optB86b-vdW run on a 4-layer stack of WSe2 in AbA BcB CbC BcB stacking, sites lettered from the bottom, anions in capitals (remark: not checked against measurements) finished: E_v vs. top-surface vacuum level = -5.075 eV, conduction band edge with respect to the vacuum level above the slab = -3.973 eV
rev-vdW-DF2 run on 5-layer stack of WS2 in AbA BcB CbC BcB CbC stacking, stacking order: bottom → top, anions: uppercase (remark: not checked against measurements) finished: E_v vs. top-surface vacuum level = -5.374 eV, conduction band edge with respect to the vacuum level above the slab = -4.311 eV
rev-vdW-DF2 run on 5-layer stack of MoS2 in AbA CaC AbA BaB AcA stacking, stacking order: bottom → top, anions: uppercase (remark: not checked against measurements) finished: E_v vs. top-surface vacuum level = -5.606 eV, conduction band edge with respect to the vacuum level above the slab = -4.664 eV